Simulation summary

PBEsol predicts that Sc3PbC (space group Pm-3m) has an enthalpy of formation of -0.8 eV per atom. LDA (VWN) predicts that VPtS4 (space group P2/m) has a mean density of states in a window of roughly ±0.2 eV centred on EF of 0.429 states/eV per atom, a spin polarization ratio near the Fermi energy of 75.87 % and a largest on-site spin moment of 1.001 μB. PBE+D3(BJ) predicts that monoclinic W₄S₇Te (space group Cm) (+1.6% strain applied along the [100] axis) has a d_max from Te to its first coordination shell of 2.719 Å and a strain averaged over the two transverse directions of -0.329 %. HSE06@PBE predicts that tetragonal molybdenum tungsten oxide MoWO₆ (space group P4mm) (-2.4% strain applied along the [110] axis) (remark: doubtful: the cells may differ in a second way, such as a distortion that only some of them made, so their differences needn't come from the stated change) has a calculated Eg^dir of 1.305 eV. PBE+rVV10L gives Y2TaNbO8 (space group C2) an electron band mass of 3.25 m_e. PET-OMat-S (machine-learned potential) predicts that trigonal tantalum tungsten molybdenum nitride Ta₂W₃MoN₆ (space group P3m1) (+3% isotropic strain within the (112̄0) plane) has an E_strain of 23.59 meV atom⁻¹ and an average in-plane stress (σxx + σyy)/2 (tensile > 0) of 11.05 GPa. LDA predicts that orthorhombic aluminum gallium nitride AlGa₂N₃ (space group Cmcm) has an electron band mass of 0.21 m_e. PBE gives cubic perovskite rubidium zinc fluoride an electron band mass of 0.42 m_e. SCAN predicts that tetragonal BaPd₂PAs (space group P4mm) has a mean density of states in a window of roughly ±0.2 eV centred on EF of 0.310 states/eV per atom. GLLB-SC predicts that tetragonal sodium bismuth tin oxide NaBiSn₂O₆ (space group P4mm) (external pressure of 1.5 GPa) has an electron band mass of 0.34 m_e. r²SCAN+rVV10 predicts that orthorhombic Sn₉Si₃O₁₆ (space group C222) (+1.5% isotropic strain within the (001) plane) (remark: doubtful) has a hole conductivity effective mass (directional harmonic mean) of 2.036 m_e. PBE predicts that tetragonal strontium cobalt arsenide SrCo₂As₂ (space group I4/mmm) has a cell volume per atom of 18 Å^3/atom.